Simulation summary

[DFT (r2SCAN)] Co solute at the Σ5(310)[001] STGB in fcc Cu, on a Cu site at a distance of 3.3 Å from the grain boundary plane, 1 solute atom per 0.81 nm² of boundary (remark: this method missed its lab check): segregation energy relative to a substitutional site in bulk Cu (negative = favorable segregation) = -0.01 eV